Relaxed structures from a DFT study of interstitial O near the interface of SiO2 on Si0.75Ge0.25(110) strained to Si

They can include metastable forms and reference structures, such as a clean host or a free molecule. Learned potentials proposed many of the starting structures, and made any amorphous part.

A periodic cell (Ge24H6O74Si128, charge -2), relaxed in r2SCAN:
232
Lattice="10.8886 0 0 0 11.5491 0 -0.1192 0.8476 31.2664" pbc="T T T"
Si 1.493 0.328 0.623
Si 7.93 2.161 0.647
Si 1.507 4.104 0.553
Si 7.963 6.083 0.645
Si 1.464 7.906 0.639
Si 2.861 6.042 0.69
Si 2.728 9.887 0.703
Si 6.625 0.216 0.847
Si 2.896 2.21 0.781
Si 6.682 4.137 0.843
Si 6.708 8.042 0.841
Si 8.076 9.94 0.802
Si 0.005 0.302 2.504
Si 9.495 2.201 2.459
Si 0.018 4.12 2.456
Si 9.497 6.025 2.465
Ge 0.017 7.953 2.559
Si 9.537 9.925 2.619
Si 4.03 6.051 2.716
Si 3.987 9.906 2.692
Si 5.349 0.246 2.779
Si 4.047 2.181 2.789
Ge 5.402 4.124 2.813
Ge 5.396 7.999 2.79
Si 1.24 0.268 4.54
Si 8.164 2.19 4.468
Si 1.287 4.155 4.488
Si 8.206 6.041 4.492
Si 6.787 0.286 4.614
Ge 2.617 2.195 4.648
Si 2.669 6.044 4.603
Si 1.3 7.942 4.602
Ge 2.646 9.899 4.635
Ge 8.188 9.901 4.602
Si 6.86 4.126 4.657
Si 6.828 7.943 4.663
Si 10.858 0.24 6.508
Ge 9.47 2.163 6.481
Ge -0.014 4.143 6.494
Si 4.082 6.036 6.502
Si 9.501 6.081 6.461
Si -0.02 7.974 6.543
Si 5.464 0.25 6.558
Ge 4.081 2.201 6.592
Si 5.476 4.139 6.553
Si 5.438 7.965 6.557
Si 4.085 9.893 6.56
Si 9.518 9.885 6.576
Ge 8.133 6.053 8.418
Ge 1.35 0.259 8.471
Si 6.796 0.254 8.488
Si 2.711 2.21 8.534
Si 8.131 2.179 8.468
Si 1.342 4.096 8.479
Si 6.781 4.093 8.489
Ge 2.724 6.041 8.473
Si 1.344 7.988 8.47
Si 6.755 7.997 8.504
Si 2.746 9.867 8.501
Si 8.154 9.889 8.492
Si 9.493 2.174 10.395
Si -0.005 4.07 10.407
Ge 9.553 6.049 10.393
Si 4.087 6.073 10.425
Si 0.027 8.009 10.425
Si 5.441 7.977 10.45
Si 9.52 9.89 10.41
Si -0.025 11.808 10.442
Si 4.027 2.186 10.465
Ge 5.426 4.113 10.452
Si 4.044 9.853 10.469
Ge 5.424 11.801 10.452
Si 8.142 2.182 12.328
Si 1.336 4.074 12.343
Ge 2.688 6.041 12.347
Si 2.702 2.168 12.395
Si 6.787 4.08 12.407
Ge 8.143 6.035 12.374
Si 1.329 8 12.393
Si 6.757 7.983 12.395
Si 2.722 9.887 12.425
Ge 8.185 9.886 12.391
Si 1.358 11.796 12.363
Si 6.789 11.819 12.418
Si 4.065 2.153 14.316
Ge 9.522 2.212 14.269
Si 0.057 4.127 14.307
Si 5.429 4.057 14.322
Si 9.567 6.022 14.276
Ge 4.109 6.055 14.324
Si -0.012 7.95 14.328
Si 5.447 8.008 14.339
Si 5.432 11.81 14.344
Si 9.525 9.849 14.375
Si 4.047 9.901 14.401
Ge 0.025 11.786 14.351
Ge 8.086 6.007 16.125
Si 1.547 4.102 16.154
Si 8.077 9.845 16.216
Si 2.869 2.163 16.328
Ge 8.152 2.16 16.267
Si 6.721 4.069 16.271
Si 2.817 6.049 16.314
Si 6.703 7.944 16.305
Ge 1.333 7.95 16.324
Si 6.744 11.754 16.288
Si 1.38 11.891 16.329
Si 2.67 9.936 16.362
Si 0.214 4.226 18.026
Si 9.523 5.952 17.99
Si 9.666 2.361 18.133
Si 9.411 9.985 18.131
Si 4.297 1.983 18.229
Si 5.397 4.07 18.238
Si 4.196 6.109 18.244
Si 10.671 7.99 18.197
Si -0.07 11.849 18.218
Si 5.615 11.286 18.343
Si 5.461 8.197 18.426
O 6.375 9.665 18.474
Si 3.751 9.896 18.477
H 3.261 2.129 19.319
O 8.611 5.519 19.305
O 8.687 2.782 19.398
O 1.043 4.418 19.46
O 3.153 6.044 19.55
O 6.403 4.092 19.579
O 8.741 10.22 19.627
O 0.649 11.681 19.705
O 6.485 11.809 19.679
O 2.766 10.179 19.78
Si 7.973 4.151 19.899
O 6.075 7.555 19.883
Si 1.944 5.406 20.381
Si 0.174 7.902 20.495
Si 7.511 10.836 20.473
Si 1.49 10.661 20.634
O 1.055 6.62 20.998
H 9.704 7.738 21.051
O 0.713 9.318 21.118
Si 6.153 8.175 21.346
O 6.812 9.65 21.347
O 8.281 4.199 21.472
O 2.496 4.549 21.642
O 8.171 11.84 21.591
O 4.672 8.315 22.029
O 1.795 11.44 22.023
O 6.953 7.189 22.393
O 4.938 3.951 22.543
O 3.035 2.103 22.551
Si 3.335 3.692 22.684
Si 8.71 4.624 22.938
Si 7.712 0.819 23.027
O 6.627 2.011 22.988
O 9.193 6.173 23.088
Si 2.037 0.995 23.166
O 9.932 3.72 23.468
Si 8.091 7.279 23.539
Si 6.079 3.406 23.565
Si 4.473 8.379 23.621
O 0.687 1.712 23.7
O 8.426 8.871 23.719
O 7.346 4.386 23.808
O 6.996 11.179 23.833
O 9.007 1.273 23.872
O 3.228 9.319 24.001
Si 10.183 2.309 24.213
O 2.93 4.056 24.231
O 4.126 6.896 24.208
H 0.39 9.695 24.164
O 5.824 8.94 24.336
Si 7.235 9.728 24.449
O 2.672 11.8 24.47
O 5.333 3.258 25.014
O 0.822 9.92 24.992
Si 2.4 10.286 24.992
O 7.787 6.855 25.097
Si 3.891 3.803 25.515
Si 3.599 6.702 25.727
O 10.137 2.568 25.823
O 1.994 6.937 25.823
O 7.616 9.956 26.011
O 10.269 7.154 26.129
O 4.007 5.234 26.277
Si 8.794 6.49 26.306
O 9.037 4.894 26.371
O 3.253 2.702 26.5
O 2.887 10.079 26.531
H 6.619 12.264 26.53
O 4.328 7.84 26.604
Si 0.798 7.065 26.895
Si 9.458 3.46 26.98
Si 6.766 10.898 27.03
Si 4.058 9.272 27.303
O 5.33 10.232 27.253
O 8.13 2.799 27.646
O 8.14 7.065 27.666
O 1.372 1.339 27.788
Si 2.649 2.313 27.93
O 0.873 5.802 27.892
O 1.024 8.336 27.859
O 10.47 3.619 28.239
O 7.485 10.915 28.481
O 9.874 12.053 28.558
O 2.178 3.664 28.699
O 9.696 9.451 28.709
O 3.738 1.515 28.832
Si 0.798 4.502 28.819
O 7.389 4.964 28.943
O 3.825 8.879 28.864
Si 7.455 3.365 29.004
Si 7.424 6.564 29.011
Si 0.375 9.202 29.036
Si 0.55 12.148 28.959
O 5.927 2.864 29.085
O 5.912 7.148 29.092
O 1.125 10.639 29.119
Si 8.948 10.834 29.104
Si 4.794 2.082 29.915
Si 4.755 7.991 29.856
O 8.308 2.914 30.319
O 8.315 6.997 30.307
O 0.675 1.351 30.39
O 0.564 4.893 30.373
O 0.503 8.523 30.497
O 3.787 6.973 30.666
O 8.89 10.915 30.713
O 5.51 0.918 30.779
H 3.551 10.758 30.828
O 3.989 3.066 30.914
O 5.51 9.01 30.859
H 5.595 5.029 30.987

A periodic cell (Ge24H6O74Si128), relaxed in r2SCAN:
232
Lattice="10.8886 0 0 0 11.5491 0 -0.1192 0.8476 31.2664" pbc="T T T"
Si 1.513 0.317 0.613
Si 7.949 2.154 0.637
Si 1.51 4.075 0.561
Si 7.982 6.074 0.65
Si 1.479 7.893 0.628
Si 2.863 6.017 0.687
Si 2.744 9.875 0.689
Si 6.647 0.211 0.847
Si 2.913 2.197 0.787
Si 6.702 4.128 0.839
Si 6.733 8.034 0.847
Si 8.096 9.936 0.8
Si 9.514 2.19 2.45
Si 0.024 0.294 2.494
Si 0.032 4.108 2.462
Si 9.521 6.018 2.461
Ge 0.039 7.945 2.552
Si 9.561 9.916 2.61
Si 4.04 6.04 2.711
Si 4.004 9.898 2.679
Si 5.367 0.236 2.775
Si 4.07 2.171 2.788
Ge 5.416 4.117 2.804
Ge 5.408 7.989 2.786
Si 1.262 0.262 4.525
Si 8.179 2.183 4.452
Si 1.309 4.148 4.482
Si 8.222 6.036 4.479
Si 6.808 0.277 4.603
Ge 2.635 2.188 4.637
Si 6.88 4.121 4.643
Si 2.686 6.037 4.598
Si 1.323 7.936 4.59
Ge 2.665 9.894 4.621
Ge 8.207 9.893 4.585
Si 6.846 7.937 4.651
Si 9.526 6.078 6.44
Si -0.013 0.236 6.488
Si 5.482 0.246 6.541
Ge 9.491 2.159 6.46
Ge 0.003 4.138 6.478
Si 5.495 4.134 6.536
Si 4.106 6.031 6.49
Si 0.001 7.97 6.527
Si 5.456 7.962 6.541
Si 4.106 9.889 6.544
Ge 4.105 2.197 6.572
Si 9.541 9.879 6.552
Ge 1.374 0.259 8.445
Si 8.153 2.178 8.444
Ge 8.154 6.052 8.388
Si 6.822 0.253 8.463
Si 2.733 2.21 8.507
Si 1.364 4.093 8.456
Si 6.808 4.093 8.465
Ge 2.744 6.037 8.456
Si 1.368 7.984 8.45
Si 6.781 7.995 8.478
Si 2.764 9.864 8.482
Si 8.176 9.887 8.461
Si 4.061 2.192 10.427
Si 9.517 2.175 10.368
Si 0.019 4.07 10.382
Ge 5.456 4.116 10.428
Ge 9.578 6.047 10.355
Si 4.111 6.07 10.405
Si 0.048 8.007 10.4
Si 5.46 7.975 10.416
Si 4.068 9.852 10.447
Si 9.55 9.892 10.368
Si -0.001 11.812 10.409
Ge 5.441 11.8 10.415
Si 2.737 2.179 12.349
Si 8.161 2.176 12.296
Si 1.365 4.076 12.313
Ge 2.711 6.048 12.328
Ge 8.171 6.033 12.332
Si 6.788 7.98 12.347
Ge 8.201 9.893 12.331
Si 1.4 11.811 12.316
Si 6.811 4.079 12.387
Si 1.351 8.006 12.367
Si 2.741 9.891 12.4
Si 6.803 11.819 12.374
Ge 9.539 2.199 14.233
Si 9.608 6.026 14.22
Si 4.081 2.154 14.279
Si 0.058 4.112 14.255
Si 5.447 4.057 14.304
Ge 4.127 6.05 14.314
Si 0.019 7.965 14.306
Si 5.455 8.022 14.273
Si 9.597 9.892 14.266
Ge 0.095 11.805 14.308
Si 5.441 11.806 14.295
Si 4.051 9.908 14.385
Si 1.472 4.074 16.143
Ge 8.164 6.005 16.079
Si 6.937 8.035 16.072
Si 8.217 9.958 16.124
Si 2.801 2.147 16.241
Ge 8.186 2.171 16.24
Si 6.759 4.09 16.237
Si 2.734 6.013 16.241
Si 6.769 11.785 16.226
Ge 1.324 7.959 16.333
Si 1.368 11.834 16.346
Si 2.726 9.908 16.395
O 6.18 8.189 17.514
Si 0.164 4.165 18.046
Si 9.526 5.934 17.989
Si 9.631 2.314 18.145
Si 9.421 9.949 18.125
Si 4.154 2.14 18.175
Si 5.457 4.089 18.214
Si 3.966 5.906 18.22
Si 10.677 7.959 18.213
Si 5.461 11.726 18.198
Si -0.064 11.814 18.267
Si 3.912 9.981 18.483
Si 5.051 7.899 18.638
H 3.228 2.146 19.35
O 8.553 5.516 19.26
O 8.618 2.761 19.371
O 0.919 4.267 19.527
O 8.506 10.068 19.501
O 6.434 11.701 19.529
O 6.375 4.099 19.593
O 3.013 5.832 19.557
O 0.723 11.624 19.705
O 3.033 10.433 19.806
Si 7.961 4.149 19.901
O 5.84 7.539 20.028
Si 7.432 10.819 20.44
Si 1.807 5.266 20.45
Si 0.242 7.912 20.505
Si 1.665 10.69 20.639
O 0.954 6.527 20.998
O 1.035 9.244 20.994
H 9.79 7.951 21.122
O 6.667 9.674 21.29
O 8.315 4.209 21.451
Si 5.995 8.217 21.47
O 8.1 11.853 21.491
O 2.383 4.463 21.716
O 1.847 11.452 22.042
O 4.53 8.419 22.134
O 4.892 3.993 22.538
O 6.827 7.239 22.47
O 3.083 2.075 22.624
Si 3.307 3.673 22.751
O 6.606 2.057 22.892
Si 8.698 4.668 22.93
Si 7.687 0.862 22.953
O 9.117 6.24 23.033
Si 2.034 0.995 23.215
Si 6.056 3.432 23.533
O 9.931 3.794 23.477
Si 8.021 7.313 23.573
O 9.007 1.334 23.73
O 0.681 1.763 23.651
Si 4.368 8.442 23.74
O 8.33 8.908 23.73
O 7.32 4.418 23.764
O 6.98 11.229 23.769
O 3.078 9.301 24.141
Si 10.172 2.348 24.172
O 2.925 4.06 24.288
O 4.111 6.923 24.267
O 5.732 9.055 24.385
Si 7.17 9.805 24.466
O 2.614 11.82 24.547
O 5.343 3.253 24.989
O 0.702 10.169 25.048
O 7.782 6.86 25.123
H 0.258 9.322 25.123
Si 2.308 10.334 25.121
Si 3.919 3.797 25.551
O 10.088 2.547 25.783
Si 3.598 6.691 25.788
O 1.986 6.883 25.883
O 7.577 10.062 26.008
O 10.28 7.17 26.127
O 4.051 5.228 26.311
Si 8.805 6.489 26.323
O 9.064 4.895 26.366
O 3.306 2.684 26.529
H 6.5 0.761 26.586
O 4.299 7.855 26.649
O 2.864 10.106 26.631
Si 0.786 7.028 26.949
Si 9.45 3.442 26.966
Si 6.719 10.949 27.074
O 5.325 10.213 27.326
Si 4.037 9.277 27.374
O 8.114 2.8 27.627
O 8.161 7.067 27.68
O 1.391 1.324 27.778
Si 2.665 2.299 27.946
O 1.008 8.333 27.863
O 0.807 5.79 27.96
O 10.475 3.567 28.216
O 7.487 10.968 28.495
O 9.886 12.066 28.553
O 2.178 3.658 28.693
O 9.686 9.464 28.699
Si 0.776 4.455 28.843
O 3.738 1.499 28.861
O 7.399 4.96 28.933
O 3.804 8.855 28.923
Si 7.453 3.361 28.997
Si 7.435 6.559 29.02
Si 0.361 9.204 29.046
Si 0.562 12.146 28.955
O 5.926 2.861 29.081
O 5.924 7.146 29.095
O 1.122 10.633 29.127
Si 8.954 10.855 29.104
Si 4.805 2.078 29.926
Si 4.767 7.967 29.884
O 8.314 2.906 30.306
O 8.331 6.987 30.312
O 0.697 1.356 30.382
O 0.539 4.819 30.4
O 0.49 8.516 30.501
O 3.818 6.929 30.689
O 8.911 10.921 30.714
O 5.527 0.915 30.785
H 3.574 10.751 30.821
O 4.006 3.069 30.923
O 5.522 8.992 30.877
H 5.619 5.02 30.981

A periodic cell (Ge24H6O74Si128, charge +1, net moment 1 μB), relaxed in r2SCAN:
232
Lattice="10.8886 0 0 0 11.5491 0 -0.1192 0.8476 31.2664" pbc="T T T"
Si 1.505 4.1 0.535
Si 1.486 0.326 0.603
Si 7.928 2.166 0.637
Si 7.963 6.088 0.637
Si 1.462 7.904 0.644
Si 2.864 6.039 0.663
Si 2.724 9.886 0.692
Si 2.892 2.204 0.77
Si 6.679 4.144 0.833
Si 6.703 8.047 0.836
Si 8.074 9.941 0.79
Si 6.628 0.221 0.85
Si 9.494 2.211 2.45
Si 0.018 4.127 2.446
Si 0.003 0.306 2.495
Si 9.492 6.035 2.465
Ge 0.017 7.956 2.565
Si 9.536 9.931 2.608
Si 4.024 6.057 2.701
Si 3.98 9.913 2.685
Si 5.343 0.25 2.779
Si 4.039 2.189 2.784
Ge 5.4 4.126 2.804
Ge 5.392 8 2.791
Si 1.233 0.28 4.531
Si 8.159 2.198 4.452
Si 1.28 4.171 4.478
Si 8.198 6.049 4.487
Si 6.78 0.298 4.61
Ge 2.611 2.203 4.641
Si 2.667 6.053 4.593
Si 1.294 7.954 4.603
Ge 2.644 9.905 4.631
Ge 8.184 9.907 4.589
Si 6.851 4.139 4.653
Si 6.818 7.957 4.669
Si 10.85 0.247 6.5
Ge 9.461 2.182 6.466
Si 5.466 4.149 6.548
Ge -0.021 4.154 6.484
Si 4.074 6.055 6.497
Si 9.491 6.1 6.458
Si 10.861 7.984 6.543
Si 5.456 0.263 6.553
Ge 4.069 2.219 6.585
Si 5.432 7.977 6.57
Si 4.075 9.911 6.559
Si 9.505 9.9 6.569
Ge 8.124 6.067 8.415
Ge 1.335 0.282 8.467
Si 6.786 0.278 8.481
Si 2.699 2.226 8.526
Si 8.127 2.195 8.456
Si 1.327 4.122 8.473
Si 6.77 4.115 8.483
Ge 2.714 6.058 8.464
Si 1.329 8.011 8.474
Si 6.744 8.02 8.526
Si 2.734 9.881 8.498
Si 8.146 9.903 8.49
Si 9.484 2.201 10.382
Si -0.015 4.094 10.404
Ge 5.413 4.133 10.447
Si 4.071 6.103 10.421
Ge 9.534 6.078 10.395
Si 0.015 8.026 10.43
Si 9.505 9.914 10.41
Si -0.035 11.825 10.44
Ge 5.409 11.82 10.439
Si 4.009 2.213 10.459
Si 5.431 7.996 10.485
Si 4.029 9.88 10.468
Si 8.123 2.208 12.303
Si 1.325 4.114 12.341
Ge 2.68 6.074 12.345
Si 2.682 2.193 12.389
Si 6.77 4.114 12.403
Ge 8.128 6.066 12.38
Si 1.309 8.036 12.404
Si 2.713 9.909 12.425
Ge 8.159 9.907 12.383
Si 1.341 11.819 12.365
Si 6.769 11.851 12.4
Si 6.732 8.012 12.455
Ge 9.515 2.248 14.222
Si 4.048 2.185 14.304
Si 5.418 4.082 14.323
Si 0.024 4.161 14.287
Ge 4.096 6.08 14.326
Si 9.546 6.071 14.285
Ge -0.003 11.81 14.346
Si 5.413 11.836 14.322
Si -0.019 7.989 14.352
Si 5.423 8.039 14.431
Si 4.019 9.939 14.41
Si 9.489 9.88 14.367
Ge 8.203 2.212 16.233
Si 1.456 4.123 16.162
Si 6.747 4.1 16.244
Ge 8.117 6.039 16.173
Si 8.075 9.905 16.239
Si 6.77 11.843 16.236
Si 2.772 2.186 16.264
Si 2.74 6.052 16.265
Ge 1.305 7.987 16.373
Si 6.739 7.989 16.402
Si 2.631 9.986 16.353
Si 1.295 11.905 16.353
Si 0.191 4.203 18.086
Si 9.529 5.949 18.054
Si 9.395 9.962 18.144
Si 4.127 2.194 18.203
Si 9.625 2.366 18.158
Si 5.47 4.064 18.218
Si 4.053 5.881 18.189
Si 5.48 11.851 18.186
Si 10.666 7.982 18.252
Si 10.752 11.854 18.271
Si 5.482 7.66 18.448
Si 3.815 10.278 18.374
O 4.498 8.888 18.845
O 8.595 5.514 19.341
H 3.222 2.189 19.389
O 8.595 2.771 19.376
O 1.03 4.335 19.512
O 3.127 5.921 19.543
O 8.51 10.059 19.53
O 6.417 11.672 19.524
O 6.378 4.12 19.6
O 2.943 10.778 19.656
O 6.311 7.423 19.847
O 0.541 11.672 19.759
Si 7.956 4.152 19.946
Si 1.929 5.328 20.44
Si 0.34 7.961 20.525
Si 7.411 10.799 20.452
Si 1.626 10.809 20.599
O 1.192 9.286 20.908
O 1.067 6.579 20.991
H 9.932 8.028 21.227
Si 6.171 8.076 21.328
O 6.661 9.62 21.264
O 8.292 4.167 21.498
O 8.071 11.84 21.494
O 2.511 4.506 21.688
O 4.672 8.114 21.964
O 1.815 11.528 22.01
O 7.025 7.155 22.361
O 3.117 2.097 22.613
O 4.977 3.971 22.574
Si 3.381 3.687 22.751
Si 7.729 0.814 22.987
O 6.664 2.022 22.992
Si 8.748 4.61 22.965
O 9.243 6.16 23.065
Si 2.088 1.007 23.219
O 9.972 3.703 23.465
Si 8.146 7.267 23.532
Si 6.114 3.409 23.6
Si 4.469 8.296 23.567
O 9.089 1.232 23.726
O 8.44 8.867 23.674
O 0.762 1.745 23.763
O 7.387 4.386 23.836
O 7.028 11.161 23.777
O 3.222 9.249 23.911
Si 10.211 2.282 24.203
O 4.146 6.839 24.218
O 5.828 8.916 24.214
O 2.968 4.065 24.28
Si 7.231 9.706 24.404
O 2.726 11.743 24.468
H 0.379 9.184 24.787
O 0.808 10.042 24.779
Si 2.408 10.219 24.926
O 5.368 3.246 25.04
O 7.851 6.857 25.088
Si 3.93 3.791 25.565
O 10.068 2.508 25.805
Si 3.658 6.684 25.758
O 2.055 6.953 25.875
O 7.575 9.916 25.971
O 10.328 7.158 26.122
O 4.052 5.22 26.327
Si 8.849 6.484 26.308
O 9.095 4.889 26.362
H 6.686 0.719 26.48
O 3.283 2.679 26.525
O 2.87 9.953 26.462
O 4.436 7.828 26.584
Si 0.84 7.029 26.934
Si 9.452 3.435 26.972
Si 6.763 10.899 26.988
O 5.293 10.301 27.189
Si 4.089 9.257 27.263
O 8.11 2.811 27.638
O 8.188 7.053 27.665
O 1.382 1.304 27.782
Si 2.658 2.276 27.943
O 0.885 5.745 27.888
O 1.027 8.294 27.909
O 10.477 3.565 28.224
O 7.475 10.882 28.443
O 9.867 12.035 28.539
O 2.179 3.618 28.725
O 9.687 9.433 28.707
Si 0.795 4.449 28.821
O 3.857 8.879 28.829
O 3.74 1.481 28.855
Si 0.541 12.127 28.949
Si 7.446 3.371 29.001
O 7.392 4.971 28.955
Si 7.45 6.569 29.006
O 5.921 2.866 29.091
O 5.944 7.167 29.092
Si 0.36 9.185 29.057
O 1.114 10.619 29.133
Si 8.933 10.819 29.08
Si 4.769 7.997 29.838
Si 4.799 2.07 29.919
O 8.304 2.915 30.316
O 8.334 7.002 30.311
O 0.659 1.338 30.382
O 0.548 4.861 30.371
O 0.469 8.521 30.529
O 3.788 6.983 30.645
O 8.863 10.917 30.692
O 5.521 0.911 30.787
H 3.559 10.755 30.827
O 4 3.055 30.927
O 5.497 9.013 30.867
H 5.58 5.034 30.989

A periodic cell (Ge24H6O74Si128, charge -1, net moment 1 μB), relaxed in r2SCAN:
232
Lattice="10.8886 0 0 0 11.5491 0 -0.1192 0.8476 31.2664" pbc="T T T"
Si 1.49 0.331 0.623
Si 7.926 2.162 0.647
Si 1.508 4.109 0.554
Si 7.961 6.084 0.643
Si 1.464 7.908 0.643
Si 2.861 6.046 0.69
Si 2.725 9.89 0.704
Si 6.624 0.216 0.848
Si 2.894 2.212 0.78
Si 6.679 4.138 0.842
Si 6.707 8.043 0.843
Si 8.074 9.941 0.805
Si 0.002 0.303 2.506
Si 9.493 2.202 2.459
Si 0.016 4.121 2.456
Si 9.495 6.026 2.465
Ge 0.014 7.954 2.561
Si 9.535 9.926 2.621
Si 4.03 6.052 2.717
Si 3.985 9.907 2.693
Si 5.346 0.247 2.78
Si 4.045 2.182 2.789
Ge 5.4 4.124 2.814
Ge 5.394 8 2.793
Si 1.238 0.268 4.54
Si 8.162 2.19 4.467
Si 1.285 4.155 4.487
Si 8.202 6.041 4.491
Si 6.785 0.286 4.614
Ge 2.614 2.195 4.645
Si 2.666 6.044 4.602
Si 1.298 7.941 4.602
Ge 2.643 9.899 4.635
Ge 8.185 9.901 4.602
Si 6.858 4.126 4.657
Si 6.826 7.944 4.665
Si 10.854 0.239 6.507
Ge 9.468 2.162 6.478
Ge -0.017 4.143 6.491
Si 4.08 6.035 6.501
Si 9.499 6.08 6.459
Si -0.023 7.973 6.542
Si 5.46 0.25 6.557
Ge 4.078 2.2 6.589
Si 5.472 4.137 6.552
Si 5.434 7.964 6.559
Si 4.082 9.892 6.559
Si 9.515 9.883 6.576
Ge 8.128 6.051 8.414
Ge 1.348 0.257 8.469
Si 6.794 0.253 8.486
Si 2.708 2.208 8.529
Si 8.128 2.177 8.464
Si 1.339 4.094 8.475
Si 6.779 4.091 8.487
Ge 2.72 6.039 8.47
Si 1.341 7.986 8.468
Si 6.752 7.995 8.507
Si 2.742 9.865 8.5
Si 8.151 9.887 8.491
Si 9.491 2.171 10.39
Si -0.009 4.068 10.402
Ge 5.422 4.11 10.45
Ge 9.55 6.047 10.386
Si 4.083 6.07 10.422
Si 0.023 8.007 10.422
Si 9.517 9.888 10.408
Si -0.028 11.806 10.437
Ge 5.419 11.799 10.447
Si 4.024 2.183 10.459
Si 5.436 7.974 10.455
Si 4.041 9.851 10.469
Si 8.137 2.179 12.32
Si 1.332 4.071 12.337
Ge 2.682 6.038 12.341
Si 2.697 2.166 12.388
Si 6.784 4.078 12.404
Ge 8.139 6.033 12.365
Si 1.325 7.998 12.39
Si 6.755 7.981 12.401
Si 2.719 9.885 12.424
Ge 8.179 9.886 12.386
Si 1.353 11.793 12.359
Si 6.783 11.817 12.412
Si 4.062 2.153 14.306
Ge 9.516 2.211 14.258
Si 0.046 4.124 14.295
Si 5.428 4.054 14.322
Ge 4.102 6.047 14.315
Si 9.564 6.021 14.264
Si -0.019 7.951 14.323
Si 5.437 8.001 14.346
Ge 0.017 11.783 14.344
Si 5.429 11.81 14.341
Si 9.518 9.848 14.369
Si 4.045 9.899 14.4
Ge 8.109 5.986 16.131
Si 1.515 4.101 16.156
Si 8.084 9.845 16.224
Si 2.841 2.165 16.299
Ge 8.172 2.163 16.269
Si 6.728 4.062 16.267
Si 2.786 6.049 16.289
Si 6.731 7.919 16.292
Ge 1.308 7.952 16.331
Si 6.761 11.769 16.272
Si 1.358 11.89 16.328
Si 2.652 9.935 16.35
Si 0.212 4.222 18.048
Si 9.523 5.948 18.012
Si 9.413 9.989 18.144
Si 4.232 2.024 18.214
Si 9.665 2.359 18.151
Si 5.432 4.067 18.249
Si 4.135 6.073 18.227
Si 10.663 7.989 18.215
Si -0.068 11.85 18.229
Si 5.667 11.274 18.333
Si 5.516 8.217 18.406
O 6.379 9.683 18.423
Si 3.726 9.916 18.465
H 3.229 2.086 19.334
O 8.599 5.518 19.317
O 8.669 2.777 19.4
O 1.059 4.412 19.471
O 3.137 6.064 19.545
O 6.399 4.095 19.599
O 8.729 10.23 19.632
O 0.672 11.675 19.702
O 6.493 11.814 19.674
O 2.784 10.171 19.786
Si 7.976 4.147 19.922
O 6.071 7.565 19.858
Si 1.94 5.409 20.402
Si 0.172 7.907 20.513
Si 7.521 10.858 20.499
Si 1.503 10.663 20.648
O 1.049 6.619 21.009
H 9.702 7.753 21.068
O 0.729 9.319 21.122
Si 6.156 8.17 21.341
O 6.792 9.656 21.319
O 8.289 4.186 21.486
O 2.524 4.562 21.645
O 8.172 11.858 21.608
O 4.675 8.289 22.019
O 1.817 11.447 22.022
O 6.981 7.188 22.359
O 3.034 2.113 22.545
O 4.949 3.951 22.554
Si 3.346 3.696 22.7
O 6.632 2.012 23.015
Si 8.719 4.618 22.956
Si 7.715 0.823 23.058
O 9.204 6.169 23.081
Si 2.048 1.002 23.175
O 9.938 3.71 23.476
Si 8.104 7.278 23.531
Si 6.083 3.411 23.589
Si 4.476 8.369 23.617
O 0.69 1.705 23.702
O 8.433 8.872 23.701
O 7.352 4.391 23.819
O 6.995 11.166 23.831
O 9.014 1.265 23.895
O 3.243 9.329 23.985
H 0.41 9.675 24.141
Si 10.192 2.304 24.232
O 2.933 4.057 24.239
O 4.118 6.892 24.205
O 5.838 8.919 24.313
Si 7.242 9.716 24.451
O 2.691 11.805 24.469
O 5.333 3.267 25.031
O 0.83 9.931 24.965
Si 2.41 10.288 24.985
O 7.796 6.858 25.086
Si 3.888 3.808 25.533
Si 3.596 6.708 25.73
O 10.148 2.57 25.836
O 1.994 6.95 25.822
O 7.62 9.941 26.009
O 10.269 7.158 26.129
O 4.002 5.242 26.286
Si 8.797 6.492 26.306
O 9.041 4.894 26.363
O 3.246 2.704 26.508
O 2.884 10.075 26.524
H 6.657 12.261 26.52
O 4.337 7.85 26.592
Si 0.799 7.069 26.899
Si 9.459 3.465 26.988
Si 6.776 10.895 27.026
O 5.327 10.25 27.225
Si 4.063 9.28 27.297
O 8.129 2.803 27.645
O 8.134 7.063 27.661
O 1.365 1.341 27.793
Si 2.643 2.313 27.939
O 0.878 5.8 27.885
O 1.026 8.337 27.864
O 10.464 3.629 28.249
O 7.481 10.898 28.482
O 9.867 12.05 28.56
O 2.174 3.664 28.708
O 9.695 9.447 28.713
O 3.733 1.513 28.838
Si 0.798 4.509 28.824
O 7.385 4.965 28.942
O 3.836 8.889 28.858
Si 7.451 3.366 29.004
Si 7.421 6.564 29.01
Si 0.375 9.203 29.041
Si 0.542 12.148 28.963
O 5.925 2.861 29.084
O 5.911 7.152 29.092
O 1.122 10.641 29.124
Si 8.945 10.828 29.107
Si 4.793 2.081 29.917
Si 4.756 7.997 29.856
O 8.304 2.915 30.32
O 8.313 6.998 30.305
O 0.666 1.352 30.395
O 0.565 4.906 30.376
O 0.503 8.523 30.502
O 3.781 6.983 30.663
O 8.887 10.912 30.717
O 5.509 0.918 30.781
H 3.552 10.761 30.832
O 3.99 3.067 30.917
O 5.507 9.012 30.863
H 5.587 5.034 30.991
